DFT results

formula, case, functional, remark, result
amorphous HfO2 with 6.7 OH per nm², "reaction O-[C3H9Si]* + Hf(OiPr)4 → O-Hf(OiPr)3* + [C3H9Si]OiPr (Hf(OiPr)4 = tetraisopropoxohafnium) at a full inhibitor layer of (dimethylamino)trimethylsilane (bound by SiMe3(NMe2) + H* → SiC3H9* + C2H7N; 2.5 per nm²), less one molecule per cell,, 1.19 nm² cell", HSE06-D3(BJ)//r²SCAN+rVV10, not checked against measurements; one patch of a glass that a learned potential made, reaction energy (from the separated reactants to the adsorbed products) -1.98 eV; reaction energy (from the separated reactants to the separated products) -1.22 eV
"TiN(111) covered by a complete O layer continuing the N sublattice, with H on one third of the O atoms", "reaction O-[C6H11]* + Ru(EtCp)2 → O-Ru(EtCp)* + [C6H11]EtCp (Ru(EtCp)2 = bis(ethylcyclopentadienyl)ruthenium) at a full inhibitor layer of 3-hexyne (bound by hexyne + H* → C6H11*; 3.1 per nm²), less one molecule per cell,, cell footprint 1.62 nm²", rev-vdW-DF2//r²SCAN+rVV10, "not checked against measurements; a surface atom is drawn up, over an unknown barrier; from a constrained structure, not a true saddle; other bonds change too", transition-state energy (relative to the separated reactants) 5.00 eV; activation barrier (from the adsorbed state) 5.50 eV
bare tungsten(110), "reaction Y(MeCp)3 → C18H20Y* + H* (by C-H scission; Y(MeCp)3 = tris(methylcyclopentadienyl)yttrium) at a full inhibitor layer of aniline (bound by aniline → C6H6N* + ½ H2; 2.7 per nm²), cell footprint 1.48 nm²", rev-vdW-DF2//r²SCAN+rVV10, "not checked against measurements; the inhibitors move aside, over an unknown barrier", "transition-state energy (relative to the separated reactants) 0.33 eV; activation barrier (from the adsorbed state) 1.22 eV; shift of the transition-state energy by the inhibitor (inhibited less uninhibited surface, each at its best site) 3.54 eV; reaction energy (from the separated reactants to the adsorbed products) -0.33 eV"
bare Ru(0001), "reaction Ru(tmm)(CO)3 → Ru(tmm)(CO)2* + CO* (Ru(tmm)(CO)3 = tricarbonyl(trimethylenemethane)ruthenium) at a full inhibitor layer of octylphosphonic acid (bound by OctPO3H2 → PC8H18O3* + ½ H2; 5.7 per nm²), less one molecule per cell,, 1.57 nm² cell, gas at 10 Pa", transition-state theory on rev-vdW-DF2//r²SCAN+rVV10, "not checked against measurements; from a constrained structure, not a true saddle; the inhibitors move aside, over an unknown barrier; the reference layer relaxed to a lower form; with estimated vibrations", log10 of the rate constant of the reaction from the adsorbed state in s⁻¹ (250 °C) -37.5
"amorphous WO3 with 4.1 OH per nm² (a model of tungsten's native oxide), carrying the product of Mo(C6H6)2 → Mo(C6H6)* + C6H6", "reaction Mo(C6H6)* + H2 → Mo(H2)* + C6H6, cell footprint 1.46 nm²", rev-vdW-DF2//r²SCAN+rVV10, not checked against measurements; a lower path may exist; one patch of a glass that a learned potential made; the precursor's own reaction is doubtful; the products lie above the transition state; the reference surface relaxed to a lower form, transition-state energy (relative to the separated reactants) 0.51 eV
bare Mo(110), "MoF6 adsorbed on a full inhibitor layer of butanal (bound by butanal → C4H7O* + ½ H2; 5.9 per nm²), less one molecule per cell,, 1.54 nm² cell, gas at 10 Pa", transition-state theory on rev-vdW-DF2//r²SCAN+rVV10, "not checked against measurements; it binds more strongly between the inhibitors; the adsorbed precursor is ionized, so this holds only at about one per cell; with estimated vibrations", "log10 of the equilibrium fractional coverage by the intact molecule, ignoring reactions (400 °C) -1.7"
"bare cubic TaN(100), distorted", "reaction HfCl4 → HfCl3* + Cl* at a full inhibitor layer of acetic acid (bound by AcOH → C2H3O2* + ½ H2; 5.2 per nm²), 1.54 nm² cell", r²SCAN+rVV10, not checked against measurements; the ideal slab's distortion is peculiar to this cell, transition-state energy (relative to the separated reactants) 1.23 eV; reaction energy (from the separated reactants to the adsorbed products) 1.09 eV
amorphous SiO₂ with 4.1 OH/nm², "reaction O-H* + Ru(tmm)(CO)3 → O-Ru(CO)3(tmm·H)* (Ru(tmm)(CO)3 = tricarbonyl(trimethylenemethane)ruthenium) at a full inhibitor layer of octylphosphonic acid (bound by OctPO3H2 + OH* → PC8H18O3* + H2O; 4.1 per nm²), less one molecule per cell,, at a gas pressure of 10 Pa, in a 1.45 nm² simulation cell", transition-state theory on optB88-vdW//r²SCAN+rVV10, not checked against measurements; an unconfirmed saddle; one patch of a glass that a learned potential made; the reference layer relaxed to a lower form; the slab has a lower form; with estimated vibrations, log10 of the rate constant of the reaction from the adsorbed state in s⁻¹ (250 °C) -7.2
"native oxide of molybdenum, modeled as amorphous MoO₃ with 4.1 OH per nm²", "reaction Ru(EtCp)2 → C14H17Ru* + H* (by C-H scission; Ru(EtCp)2 = bis(ethylcyclopentadienyl)ruthenium) at a full inhibitor layer of acetic acid (bound by AcOH + OH* → C2H3O2* + H2O; 4.1 per nm²), at a gas pressure of 10 Pa, in a 1.46 nm² simulation cell", transition-state theory on rev-vdW-DF2//r²SCAN+rVV10, not checked against measurements; a structure isn't fully relaxed; one patch of a glass that a learned potential made; other bonds change too; the reference layer relaxed to a lower form; with estimated vibrations, log10 of the reverse rate constant in s⁻¹ (250 °C) 10.0
bare Cu(111), "reaction C5H9O2* → C5H9O* + O* at a full inhibitor layer of pivalic acid (bound by tBuCOOH → C5H9O2* + ½ H2; 3.4 per nm²), 1.48 nm² cell", transition-state theory on rev-vdW-DF2//r²SCAN+rVV10, r2SCAN+rVV10 missed its lab check on layers' densities and losses; with estimated vibrations, "Arrhenius activation energy of the forward reaction (250 °C) 1.76 eV; log10 of the rate constant of the forward reaction in s⁻¹ (250 °C) -3.8; log10 of the forward rate per site in s⁻¹, ignoring the reverse reaction (250 °C) -3.8"
amorphous Al₂O₃ with 7.2 OH/nm², "reaction O-H* + MoO2(acac)2 → O-MoO2(acac)* + Hacac (MoO2(acac)2 = bis(acetylacetonato)dioxomolybdenum) at a full inhibitor layer of acetylacetone (enol) (bound by Hacac + OH* → C5H7O2* + H2O; 3.6 per nm²), less one molecule per cell,, cell footprint 1.11 nm²", r²SCAN+rVV10, "not checked against measurements; one patch of a glass that a learned potential made; the inhibitors move aside, over an unknown barrier; the slab has a lower form", reaction energy (from the separated reactants to the adsorbed products) -0.41 eV; reaction energy (from the separated reactants to the separated products) 0.09 eV
amorphous Ta₂O₅ with 4.7 OH/nm², "reaction O-H* + Mo(MeCp)(CO)2(NO) → O-Mo(CO)2(NO)* + MeCpH (Mo(MeCp)(CO)2(NO) = dicarbonyl(methylcyclopentadienyl)(nitrosyl)molybdenum), cell footprint 1.27 nm²", HSE06-D3(BJ)//r²SCAN+rVV10, not checked against measurements; one patch of a glass that a learned potential made; the slab has a lower form, "reaction energy (from the separated reactants to the separated products) -0.36 eV; reaction energy (from the separated reactants to the separated products, with the surface annealed) -0.68 eV"
wurtzite CoO(0001) with 5.7 bridging OH per nm² (a model of cobalt's native oxide), "reaction Ru(tmm)(CO)3 → C7H5O3Ru* + H* (by C-H scission; Ru(tmm)(CO)3 = tricarbonyl(trimethylenemethane)ruthenium) at a full inhibitor layer of butanethiol (bound by BuSH + OH* → C4H9S* + H2O; 5.7 per nm²), 1.40 nm² cell, gas at 10 Pa", transition-state theory on r²SCAN+rVV10, "not checked against measurements; a structure isn't fully relaxed; from a constrained structure, not a true saddle; the final products' energy is unknown; with estimated vibrations", "log10 of the net rate per site in s⁻¹, ignoring competing reactions (150 °C) -73.4; log10 of the net rate per site in s⁻¹, ignoring competing reactions (250 °C) -59.5; log10 of the net rate per site in s⁻¹, ignoring competing reactions (350 °C) -50.0"
"amorphous Si₃N₄ film surface with NH₂ and NH site densities of 4.3 and 4.3 nm⁻², respectively", "reaction Mo(CO)6 → Mo(CO)5* + CO at a full inhibitor layer of octylphosphonic acid (bound by OctPO3H2 + NH2* → PC8H18O3* + NH3; 4.3 per nm²), at a gas pressure of 10 Pa, in a 1.16 nm² simulation cell", transition-state theory on HSE06-D3(BJ)//r²SCAN+rVV10, "not checked against measurements; from a constrained structure, not a true saddle; its edge-sharing tetrahedra may be unusually reactive; one patch of a glass that a learned potential made; other bonds change too; the slab has a lower form; with estimated vibrations", log10 of the rate constant of the reaction from the adsorbed state in s⁻¹ (250 °C) -72.7